First-principles data

At the r²SCAN-D4//ωB97X-D3(BJ) level, the gas-phase dissociative electron attachment e⁻ + Mo(dmae) → Mo + dmae⁻ (dmae: 2-dimethylaminoethoxo) (remark: not checked against measurements) shows a thermodynamic energy threshold E$_{thr}$ at 0 K of 1.49 eV. According to optB88-vdW//r²SCAN+rVV10, the reaction Hf(NEtMe)4 → HfC12H32N4(H)* (in which the surface's O-H bond parts, with what it took from the surface in brackets; Hf(NEtMe)4 = tetrakis(ethylmethylamido)hafnium) at a full inhibitor layer of butylphosphonic acid (bound by BuPO3H2 + OH* → PC4H10O3* + H2O; 3.3 per nm²) on amorphous HfO2 with 6.7 OH per nm² (1.19 nm² cell) (remark: not checked against measurements; an unconfirmed saddle; one patch of a glass that a learned potential made) has an E$_{TS}$ relative to the separated reactants of 0.47 eV, a surface reaction barrier starting from the adsorbed state of 1.58 eV and an E$_{TS}$(inhibited) − E$_{TS}$(uninhibited), each at its best site of 2.20 eV.